{"compound": "α-Al2O3", "space_group": "R-3c", "system": "La on Al's site next to Y on Al's site, charge 0", "method": "r2SCAN", "remark": "such values missed their lab check, which had only other elements", "initial-state chemical shift of the aluminum 2p binding energy for one atom 4.2 Å from the centre of the defect, referenced to the perfect lattice [eV]": -0.14}